First-principles data

Calculations on CGeSi2 [Pmm2, no. 25] with PET-OMAD-S (machine-learned potential) yield a lowest zone-centre optic mode frequency (negative when imaginary) of 161.8 cm^-1.